{"compound": "SnPb₂Mg₂Se₂Te₃", "space_group": "Imm2, no. 44", "method": "HSE", "remark": "doubtful: the cell and its end members may not have kept one structure", "Pb₃Mg₂Se₂Te₃–Sn₃Mg₂Se₂Te₃ mixing energy (Immm endmembers as reference) [meV atom⁻¹]": 1.236}